Crystal & Case & Method & Remark & Quadrupole coupling C_Q of ¹⁷O [MHz] \\
\hline
non-crystalline InGaZnO$_{4}$ formed by cooling at 270 kelvin per picosecond & O atom (bonded to 2 Ga and 1 Zn; 3.53 Å from the defect) at interstitial H (charge -1; as a hydroxyl; nearest metals In at 2.7 Å, In at 2.8 Å, Ga at 3.2 Å, In at 3.5 Å and Zn at 3.5 Å) & LAK on r²SCAN geometries & such values missed their lab check; a learned potential made the glass; it may ionize in a larger cell; metals trap two of the electrons, and in HSE06 such forms are almost never as stable as charge +1 & 4.32 \\